DFT results

r2SCAN+rVV10 predicts that the band of the Ru-C stretch of CH bonded to two C and Ru (mixed with the skeletal bend at CH bonded to two C and Ru; one mode per cell) at the reacting site before the step C5H5* → C5H4* + H* (earlier: Cp is adsorbed alone) on clean Ru(0001) surface (in-plane cell area of 1.0 nm²) (remark: such values missed their lab check in r2SCAN+rVV10) has a harmonic frequency ω of 389 cm⁻¹ and a harmonic frequency ω of the deuterated analog (D for H) of 376 cm⁻¹. GGA-PBEsol gives the band of the symmetric Ir-O stretch of O bonded to two Ir and Ru (one mode per cell) at the reacting site after the step RuCp2 → Ru(C5H5)* + C5H5* on Ir(111), with a quarter layer of O in fcc hollows (2×2) (1.0 nm² cell) (remark: such values missed their lab check in r2SCAN+rVV10; the product may have lower forms) a harmonic frequency ω of 446 cm⁻¹. rev-vdW-DF2 gives the band of the antisymmetric Al-C stretch of CH3 bonded to Al (mixed with the rock of CH3 bonded to Al; the higher in wavenumber of 2 such; 2 modes per cell) at the reacting site after the step O-SiMe3* + Al2Me6 → O-Al2Me5* + SiMe4 (earlier: SiMe3(NMe2) binds at O-H and loses NMe2 as HNMe2) on hydroxylated α-Al₂O₃(0001) surface with 15.3 bridging OH groups per nm² (in-plane cell area of 1.4 nm²) (remark: such values missed their lab check in r2SCAN+rVV10; the product may have lower forms) a harmonic freq. (intensity-weighted avg.) of 630 cm⁻¹. rev-vdW-DF2 gives the band of the O-H stretch of weakly hydrogen-bonded OH bonded to Si (the lower in wavenumber of 2 such; one mode per cell) at the reacting site before the step O-SiMe3* + MoO2Cl2 → O-MoO2Cl* + SiMe3Cl (earlier: SiMe3(NMe2) binds at O-H and loses NMe2 as HNMe2) on α-cristobalite SiO2(101) with 4.9 single silanols per nm² (1.6 nm² cell) (remark: such values missed their lab check in r2SCAN+rVV10) a harmonic frequency ω of 3542 cm⁻¹. r2SCAN+rVV10 predicts that the band of the rock of CH3 bonded to C (the lower in wavenumber of 2 such; 2 modes per cell) at the reacting site after the step Si-H* + Hf(MeCp)2Me(OMe) → Si-Hf(MeCp)2(OMe)* + CH4 on Si(100)-(2×1), with one H on each dimer atom (1.2 nm² cell) (remark: the product may have lower forms) has a harmonic freq. (intensity-weighted avg.) of 993 cm⁻¹ and a harmonic frequency ω of the deuterated analog (D for H) of 779 cm⁻¹. RPBE at r2SCAN's lattice gives a Ti–Mg defect pair (Ti_{Si}–Mg_{Si}) in 4H-SiC (P6₃mc) (4H polytype, charge -1, C1 symmetry, local vibrational mode: the 3rd highest of 4, mostly of atoms other than the defect's Mg, in a phonon gap) (remark: its lab check passed, but had no case like this) a harmonic frequency ω of 666 cm⁻¹. rev-vdW-DF2 predicts that the band of the antisymmetric N-H stretch of weakly hydrogen-bonded NH2 bonded to Si (2 modes per cell) at the reacting site after the step N-MoF5* + NH3 → N-MoF4(NH2)* + HF (earlier: MoF6 binds at N-H and loses F as HF; one surface proton had also moved) on β-phase Si₃N₄ (0001) surface with areal densities of 6.0 NH₂/nm² and 6.0 NH/nm² (in-plane cell area of 1.5 nm²) (remark: such values missed their lab check in r2SCAN+rVV10; the product may have lower forms) has a harmonic freq. (intensity-weighted avg.) of 3498 cm⁻¹. HSE06 at r2SCAN's lattice predicts that a Si–Sc defect pair (Si_{Zr}–Sc_{Zr}) in m-ZrO₂ (charge -1, C1 symmetry, local vibrational mode: the 2nd highest of 3) (remark: its lab check passed, but had no case like this) has a harmonic frequency ω of 883 cm⁻¹. r2SCAN+rVV10 predicts that the band of the antisymmetric N-C stretch of CH3 bonded to N (3 modes per cell) at the reacting site after the step Si-H* + Hf(NMe2)4 → Si-Hf(NMe2)3* + HNMe2 on H-terminated Si₀.₅Ge₀.₅(100)-(2×1) (one H per dimer atom) (in-plane cell area of 1.2 nm²) (remark: one random arrangement of the alloy; the product may have lower forms) has a harmonic freq. (intensity-weighted avg.) of 1183 cm⁻¹. rev-vdW-DF2 predicts that the band of the Ti-O stretch of OH bonded to Ga and Ti (mixed with the Ga-O stretch of O bonded to Ga and Ti; one mode per cell) at the reacting site after the step O-H* + TiCl4 → O-TiCl3* + HCl on amorphous InGaZnO₄ with a surface OH density of 6.9 nm⁻² (in-plane cell area of 1.2 nm²) (remark: such values missed their lab check in r2SCAN+rVV10; one small patch, and a learned potential made the glass; the product may have lower forms) has a harmonic frequency ω of 478 cm⁻¹. rev-vdW-DF2 gives the band of the bend of NH bonded to three Al (4 modes per cell) at the reacting site before the step N-H* + HfCl4 → N-HfCl3* + HCl on AlN(101̄0) with 1 ML NH₂ atop surface Al and 1 ML H atop surface N (one per site) (in-plane cell area of 0.9 nm²) a harmonic freq. (intensity-weighted avg.) of 953 cm⁻¹. r2SCAN+rVV10 predicts that a gain peak (mostly the O-H stretch of hydrogen-bonded OH bonded to two Hf) in the infrared difference spectrum (after less before, reacting groups only, field normal to the surface, 20 cm-1 line width) of the step N-H* + HfCl4 → N-HfCl3* + HCl on aminated monoclinic-phase HfO₂(001) surface with 3.8 nm⁻² bridging NH₂ plus 3.8 nm⁻² bridging OH (in-plane cell area of 1.1 nm²) (remark: such values missed their lab check in r2SCAN+rVV10; the product may have lower forms) has a harmonic frequency ω of 2797 cm⁻¹. GGA-PBEsol gives the band of the Ni-C stretch of C bonded to Ni and O (one mode per cell) at the reacting site after the step Ni(CO)4 → Ni(CO)3* + CO* on bare Rh(111) (1.0 nm² cell) (remark: such values missed their lab check in r2SCAN+rVV10; the product may have lower forms) a harmonic frequency ω of 515 cm⁻¹. PBEsol at r2SCAN's lattice gives a H–vacancy defect pair (Hᵢ–V_{As}) in cubic BAs (F4̄3m) (charge +1, C3v symmetry, local vibrational mode: the 3rd highest of 3 found about its light atoms, mostly of atoms other than the defect's H, in a phonon gap) (remark: its lab check passed, but had no case like this) a harmonic vibrational frequency (64-site supercell, single k-point) of 487 cm⁻¹. RPBE at r2SCAN's lattice gives a H–Hf defect pair (Hᵢ–Hf_{La}) in A-type La₂O₃ (charge +2, C1 symmetry, local vibrational mode: the highest of 3 found about its light atoms, mainly a stretch of O-H) (remark: rough, as the stretch pulls hard on its neighbours) a harmonic frequency ω of 3097 cm⁻¹. HSE06 at r2SCAN's lattice gives a Sc–B defect pair (Sc_{Mg}–B_{Mg}) in MgO (Fm3̄m) (charge 0, C1 symmetry, local vibrational mode: the 2nd highest of 2, an asymmetric O-B-O stretch) (remark: its lab check passed, but had no case like this) a harmonic frequency ω of 824 cm⁻¹. rev-vdW-DF2 gives the band of the in-plane vibration of H bonded to three Mo (the lower in wavenumber of 2 such; one mode per cell) at the reacting site after the step N2H4 → NHNH2* + H* (N2H4 dissociates at a bond to H) on clean Mo(110) surface (in-plane cell area of 1.1 nm²) (remark: such values missed their lab check in r2SCAN+rVV10; the product may have lower forms) a harmonic frequency ω of 753 cm⁻¹. RPBE at r2SCAN's lattice predicts that a C–Mg defect pair (Cᵢ–Mg_{C}) in C (Fd3̄m) (charge -1, C1 but nearly Cs symmetry, local vibrational mode: the highest of 2 found about its light atoms, mostly of atoms other than the defect's C) has a harmonic frequency ω of 1860 cm⁻¹. r2SCAN meta-GGA gives Hf on Y's site next to Si on Y's site in cubic Y2O3 (Ia-3) (charge -1, C1 symmetry, further mode above the host's phonon bands: the only one, largest on an O with 1 Hf, 2 Y and 1 O as neighbours) a harmonic frequency ω of 738 cm⁻¹. HSE06 at r2SCAN's lattice predicts that a Si–In defect pair (Si_{Ga}–In_{Ga}) in wurtzite GaN (P6₃mc) (charge +1, C1 symmetry, local vibrational mode: the 2nd highest of 7, mainly a stretch of N-Si) has a harmonic frequency ω of 797 cm⁻¹. RPBE at r2SCAN's lattice predicts that a Si–N defect pair (Si_{Hf}–N_{O}) in zircon-type HfSiO₄ (charge 0, Cs symmetry, local vibrational mode: the highest of 3, mainly a stretch of Si-N, in a phonon gap) (remark: its lab check passed, but had no case like this; may depend on the cell's size and k-points) has a harmonic frequency ω of 824 cm⁻¹. PBEsol at r2SCAN's lattice gives an O–O defect pair (O_{P}–O_{P}) in zinc blende InP (F4̄3m) (charge +2, C2v symmetry, local vibrational mode: the 3rd highest of 6, shared by the defect's O and O) (remark: the structure may be metastable in r2SCAN) a harmonic vibrational frequency (64-site supercell, single k-point) of 370 cm⁻¹. HSE06 at r2SCAN's lattice predicts that a vacancy–N defect pair (V_{P}–N_{P}) in zinc blende GaP (charge -1, C1 symmetry, local vibrational mode: the 2nd highest of 3) has a harmonic vibrational frequency (64-site supercell, single k-point) of 501 cm⁻¹. r2SCAN meta-GGA gives a H–O defect pair (Hᵢ–O_{As}) in zinc blende GaAs (charge 0, C3v symmetry, local vibrational mode: the 4th highest of 4) (remark: the cell may be too small; may lie within the host's longitudinal optical band) a harmonic frequency ω of 293 cm⁻¹.